{"formula": "Al at the Σ3 [1-10] symmetric tilt grain boundary with (111) boundary plane in bcc W", "case": "substitutional (W replaced), solute loading 5.75 atoms per nm²", "xc": "LAK + Landauer transport", "remark": "the same calculation in r2SCAN missed its lab check on pure metals' clean boundaries; the solute changed the boundary's structure; may not be converged", "solute contribution to the specific grain boundary resistance [fΩ m²]": 1.39, "RA product [fΩ m²]": 3.06, "mean electron reflection probability [%]": 69.3, "area-normalised Landauer conductance, G/A [×10¹⁵ S/m²]": 0.2262}
{"formula": "Zn solute at the Σ5 (310)[001] STGB in bcc Mo", "case": "substitutional (Mo replaced), solute loading 1.27 atoms per nm²", "xc": "r2SCAN + Landauer transport", "remark": "this method missed its lab check on pure metals' clean boundaries; may not be converged", "solute contribution to the specific grain boundary resistance [fΩ m²]": 0.152, "RA product [fΩ m²]": 0.820, "mean electron reflection probability [%]": 50.2, "area-normalised Landauer conductance, G/A [×10¹⁵ S/m²]": 0.6114}
{"formula": "H-decorated Σ9 (114)[1-10] symmetric tilt grain boundary in fcc Ir", "case": "interstitial solute, N/A = 3.19 nm⁻²", "xc": "LAK + Landauer transport", "remark": "the same calculation in r2SCAN missed its lab check on pure metals' clean boundaries; a lower structure may exist; may not be converged", "solute contribution to the specific grain boundary resistance [fΩ m²]": -0.043, "RA product [fΩ m²]": 0.526, "mean electron reflection probability [%]": 51.5, "area-normalised Landauer conductance, G/A [×10¹⁵ S/m²]": 0.9784}
{"formula": "Ru at the Σ27 (115)[1-10] symmetric tilt grain boundary in fcc Cu", "case": "substituting for Cu, 1.0 solute atoms per nm²", "xc": "LAK + Landauer transport", "remark": "the same calculation in r2SCAN missed its lab check on pure metals' clean boundaries; may depend on the cell's size; may not be converged; the boundary changed form in its last relaxation", "solute contribution to the specific grain boundary resistance [fΩ m²]": 0.146, "RA product [fΩ m²]": 0.270, "mean electron reflection probability [%]": 23.3, "area-normalised Landauer conductance, G/A [×10¹⁵ S/m²]": 0.8633}